| Compound | Symmetry | Functional | Remark | Result |
|---|---|---|---|---|
| LaWN3 | C2/c, No. 15 | r2SCAN meta-GGA | - | electron mass 5° off the c-axis 1.2 m₀; effective electron mass in the b direction 3.8 m₀; effective mass of conduction electrons along a direction inclined 5° to the reciprocal lattice vector a* 4.7 m₀ |
| La2Ag3Ga | Imm2, No. 44 | r2SCAN meta-GGA | - | reflectance at 450 nm 47 %; reflectance at 550 nm 56 %; reflectance at 633 nm 57 %; reflectance at 650 nm 58 % |
| (H6IO6)(HSO4) | P-1, No. 2 | r²SCAN+rVV10 | - | modulus of rigidity 9.6 GPa; Young's modulus E 24.0 GPa; Poisson's ratio σ 0.24; density 2.91 g cm⁻³; bulk modulus (K) 14.7 GPa; A^U 2.9 |
| HoV6Sn6 | P6/mmm, No. 191 | r2SCAN meta-GGA | metallic, and in good metals electrons carry most of the heat | electronic heat conductivity λe at 300 K by the Wiedemann–Franz–Lorenz law 8.4 W/(m·K); ratio of bulk modulus to shear modulus 1.47; longitudinal wave velocity 5.48 km s⁻¹; shear wave velocity 3.27 km s⁻¹; Debye-averaged speed of sound 3.62 km s⁻¹; θD 409 K; minimum lattice thermal conductivity κ_min 0.96 W/(m·K) |
| Ca3Pd2Au2 | C2/m, No. 12 | r2SCAN meta-GGA | - | ε′(633 nm) -7.5; optical dielectric constant (imaginary part, 633 nm) 8.8 |
| LaRuGa | P4/nmm, No. 129 | r2SCAN meta-GGA | - | electronic DOS at the Fermi energy 0.36 per eV per atom |
| CoAuF6 | P-1 | r²SCAN+U+rVV10 shifted to the HSE06 gap | - | n (λ = 589 nm, E at 18° to b) 1.67; refractive index n for 589 nm light polarised at 13° to the c axis 1.84; refractive index n at 49° from [100] (λ = 589 nm) 2.01 |
| Sr2CaPd7Pt2 | R-3m, No. 166 | r2SCAN meta-GGA | - | 4d orbital population per Pd atom (occupied states) 9.4; normalized first moment of the occupied Pd 4d projected density of states about EF -2.65 eV; 5d orbital population per Pt atom (occupied states) 9.2; normalized first moment of the occupied Pt 5d projected density of states about EF -2.54 eV |
| NaLi2HgF8 | P2/m, No. 10 | r2SCAN meta-GGA | - | magnitude of the Li quadrupole coupling constant 0.074 MHz; highest pure quadrupole resonance frequency of lithium 0.037 MHz |
| ZrRuAl2 | P4/mmm, No. 123 | r2SCAN meta-GGA | - | main component Vzz of the EFG tensor at Zr 1.51 ×10²¹ V/m²; (Vxx − Vyy)/Vzz at the Zr site 0.00; magnitude of the Zr quadrupole coupling constant 6.41 MHz; highest pure quadrupole resonance frequency of zirconium 1.92 MHz; main component Vzz of the EFG tensor at Ru 2.67 ×10²¹ V/m²; (Vxx − Vyy)/Vzz at the Ru site 0.00 |
| Ca2PaPuN4 | P2/m, No. 10 | r2SCAN meta-GGA | - | local magnetic moment on Pa 0.11 Bohr magnetons; local magnetic moment on Pu 4.23 Bohr magnetons |
| CuAg4Ga2 | Cmmm | r2SCAN meta-GGA | - | width of the hyperbolic frequency range 0.00 eV; absorptive part ε2 of the interband dielectric function averaged from 800 to 2500 nm 35 |